{"formula": "OPb₃Sn", "sg": "Pm3̄m", "xc": "r2SCAN", "average volume per atom [Å³ per atom]": 25.7}
{"formula": "Cl₆Cs₂LiLu", "sg": "R3̄m", "xc": "r2SCAN", "average volume per atom [Å³ per atom]": 28.8}